Simulation summary

| compound | symmetry | method | remark | E_mix (ref. Pd3Te4 and Pd3Se4, both C2/m) [meV atom⁻¹] |
|---|---|---|---|---|
| Pd3Te3Se | Cm | rev-vdW-DF2 | doubtful: it includes the strain energy of another functional's geometry | 10.79 |